{"formula": "Hg3TeSe2", "sg": "Cmc21", "case": "-3% uniaxial strain along [001], other dimensions held", "xc": "GAM", "strain-induced change in total energy [meV atom⁻¹]": 6.298, "uniaxial tensile stress (negative in compression) [GPa]": -1.788}